Computed values

Crystal  Space group  Case  experimental value  Theory  Remark  Result
PtSnTiS6  P3m1  lattice fixed to that of TiSnPtSe6  -  rVV10  -  computed electronic band gap 0.25 eV
Pd5RuGeSi2  Amm2  -  -  HSE  -  cell volume per atom 14.4 Å³ per atom
CuLuBaSe3  Cmcm  -  -  HSE  without LO-TO splitting  highest phonon wavenumber at q = 0 (without LO–TO splitting) 187 cm-1
Sn5S2Te3  Cm  under biaxial strain of +2% in the (001) plane  -  SevenNet-0 (machine-learned potential)  doubtful  average in-plane stress (tensile positive) 0.794 GPa
SnAg4Sb  P4/mmm  under biaxial strain of +0.5% in the (110) plane  -  HSE  -  computed electronic band gap 0.00 eV
Mg3HfPd4  P4/mmm  -  -  HSE  -  cell volume per atom 16.7 Å³ per atom
MgO  Fm-3m  +1.5% uniaxial strain along [111]  unstrained MgO (Fm-3m): band gap = 7.8 eV (direct)  optPBE-vdW  -  computed electronic band gap 4.58 eV
SnSi3  R-3m  under biaxial strain of +3% in the (0001) plane  -  CHGNet 0.3.0 (machine-learned potential)  -  lowest zone-centre optic mode frequency (negative when imaginary) 54.78 cm-1
SnAu2Br6  R-3  pressure: 4 GPa  -  r2SCAN+D3(BJ)  -  cell volume per atom 25.0 Å³ per atom
NiBaF6  R-3  -  -  r²SCAN  -  static ε_r 10.4
Re3S2SeTe3  Cm  pressure: 6 GPa  -  r2SCAN+D3(BJ)  -  lowest zone-centre optic mode frequency (negative when imaginary) 64.57 cm-1
Mg2NaRbAs2  P4mm  -  -  r²SCAN  -  average lattice thermal conductivity at 300 K 1.602 W/(m K); in-plane (⊥ c) lattice thermal conductivity at 300 K 2.159 W/(m K); c-axis κ_lat at 300 K 0.489 W/(m K); directionally averaged lattice thermal conductivity at 300 K without isotope scattering 1.626 W/(m K)
ScPt2Zn3  P6/mmm  +1% biaxial strain in the (0001) plane  -  PET-MAD-S 1.6 (machine-learned potential)  -  strain-induced change in total energy 1.934 meV/atom; average in-plane stress (tensile positive) 1.894 GPa
Zn5S2SeTe2  R3m  -  -  HSE  -  lowest zone-centre optic mode frequency (negative when imaginary) 35.00 cm-1
PtCu2  P-62m  -  -  GGA-PBEsol  -  formation enthalpy -0.02 eV per atom
WZn3N4  I-42m  -  -  PET-OMat-S (machine-learned potential)  -  C44 80.99 GPa; isotropic Poisson ratio (VRH) 0.304; longitudinal wave velocity of the polycrystalline aggregate 5.528 km/s; polycrystalline shear wave velocity 2.933 km/s; Debye characteristic temperature from elastic data 419.8 K
Ag2GeTeO6  R3  lattice fixed to that of Ag2SiTeO6  -  GGA-PBEsol  -  computed electronic band gap 0.35 eV
Ca5SrO6  C2/m  -  -  r²SCAN  -  formation enthalpy -3.16 eV per atom
TlKGeCl5Br  Imm2  -  -  MVS  -  computed electronic band gap 2.12 eV
Cr2Sr3O6  I4/mmm  -  -  GGA-PBEsol  -  cell volume per atom 13.2 Å³ per atom
Sn2Cd2SSe2Te  Pmm2  -  -  r²SCAN  -  lowest zone-centre optic mode frequency (negative when imaginary) -52.38 cm-1
Ni5Co  P4/mmm  +1.6% [110] uniaxial strain, lateral dimensions fixed  -  mBEEF  -  magnetization M 0.93 μB/atom
Al9Nb2Ti  Fmmm  pressure: 7.5 GPa  -  PET-OMat-S (machine-learned potential)  without LO-TO splitting  highest phonon wavenumber at q = 0 (without LO–TO splitting) 409 cm-1
HgAl2Se4  P-42m  -  HgAl2Se4 (spinel, Fd-3m): density = 6.06 g/cm³ (metastable high-pressure phase, X-ray density)  HSE  -  density 5.189 g/cm³; average nearest-neighbor distance 2.450 Å; a 5.495 Å; lattice parameter c 6.045 Å; average of the 4 shortest interatomic distances from the Al site 2.416 Å
SnAuNi  I4/mmm  -  -  AM05  -  formation enthalpy -0.16 eV per atom
CuPd2Fe  P4/mmm  -1.5% [001] uniaxial strain  -  r²SCAN  -  cell volume per atom 13.5 Å³ per atom
TiSnSi2O7  C2  -  -  SevenNet-0 (machine-learned potential)  -  cell volume per atom 12.2 Å³ per atom
Zr4C3O  Cmmm  -  -  r2SCAN+rVV10  -  D(E) averaged from about 0.2 eV below to about 0.2 eV above E_F 0.232 states/eV per atom
SnCdSeO6  P312  -  -  DD-RSH-CAM  -  computed electronic band gap 4.31 eV
ZrZn3  Pm-3m  -  -  MACE-MPA-0 (machine-learned potential)  -  formation enthalpy -0.27 eV per atom
ZnCaK2STe2  Cm  -  -  GGA-PBEsol  -  orientationally averaged effective hole mass (harmonic average) 0.725 m_0; isotropic shear modulus μ (Hill approximation) 9.73 GPa; Young's modulus (Voigt–Reuss–Hill average) 25.17 GPa; isotropic Poisson ratio (VRH) 0.293; longitudinal wave velocity of the polycrystalline aggregate 3.106 km/s
TcKRb2O4  I-4  -  -  revPBE0  -  computed minimum vertical band gap 3.203 eV